Computed values

1. reaction [TaF4(OH)(H2O)](aq) ⇌ [TaF4(OH)2]⁻(aq) + H⁺(aq): ωB97M-V/SMD//B3LYP-D4 with 12 explicit outer waters (remark: this method missed its lab check; the method's mean absolute error on like measurements is 1.6 log units) pK_a at 25 °C 0.8, standard molar Gibbs energy of reaction at 25 °C 4.7 kJ/mol
2. aqueous equilibrium [Ce(H2PO4)(H2O)8]³⁺ ⇌ [Ce(H2PO4)(OH)(H2O)6]²⁺ + H2O + H⁺, ligand, in any protonation state: phosphate: r2SCAN-D4/SMD//B3LYP-D4 with no outer waters and a literature proton hydration energy (remark: the same calculation in ωB97M-V/SMD missed its lab check; the method's mean absolute error on like measurements is 4.0 log units) pK_a at 25 °C -5.6
3. acid ionization of [MoO2(C2HO4)2(H2O)2] to [MoO2(C2H2O4)(C2O4)(OH)]⁻ and H⁺ with loss of H2O in aqueous solution, ligand, in any protonation state: oxalate: LC-ωPBE-D3(BJ)/SMD//B3LYP-D4 with no outer waters and a literature proton hydration energy (remark: the same calculation in ωB97M-V/SMD missed its lab check; the method's mean absolute error on like measurements is 4.1 log units) pK_a at 25 °C -8.6
4. reaction [Cu(C4H4O6)(H2O)3](aq) ⇌ [Cu(C4H3O6)(H2O)3]⁻(aq) + H⁺(aq), ligand, in any protonation state: L-tartrate: PBE0-D3(BJ)/SMD//B3LYP-D4 with 12 explicit outer waters (remark: the same calculation in ωB97M-V/SMD missed its lab check; the method's mean absolute error on like measurements is 2.2 log units) pK_a at 25 °C 5.3
5. aqueous ionization of [Co(C4H5O6)(H2O)4]⁺ to [Co(C4H4O6)(H2O)3] and H⁺ accompanied by H2O loss, ligand, in any protonation state: L-tartrate: r2SCAN-D4/SMD//B3LYP-D4 with 12 explicit outer waters (remark: the same calculation in ωB97M-V/SMD missed its lab check; the method's mean absolute error on like measurements is 2.6 log units) pK_a at 25 °C 0.3
6. the aqueous equilibrium [Pb(NO3)(H2O)4]⁺ ⇌ [Pb(NO3)(OH)(H2O)2] + H2O + H⁺, ligand, in any protonation state: nitrate: ωB97M-V/C-PCM//B3LYP-D4 with no outer waters and a literature proton hydration energy (remark: the same calculation in ωB97M-V/SMD missed its lab check) pK_a at 25 °C -0.1
7. solution-phase equilibrium [BF(OH)3]⁻ ⇄ [BOF(OH)2]²⁻ + H⁺ (solvent: water): PBE0-D3(BJ)/SMD//B3LYP-D4 with 12 explicit outer waters (remark: the same calculation in ωB97M-V/SMD missed its lab check; the method's mean absolute error on like measurements is 2.2 log units) pK_a at 25 °C 16.1
8. [Al(HO2)(H2O)5]2+ = [Al(HO2)(OH)(H2O)4]+ + H+ (aqueous), ligand, in any protonation state: peroxide: LC-ωPBE-D3(BJ)/SMD//B3LYP-D4 with no outer waters and a literature proton hydration energy (remark: the same calculation in ωB97M-V/SMD missed its lab check; the method's mean absolute error on like measurements is 4.1 log units) pK_a at 25 °C 2.1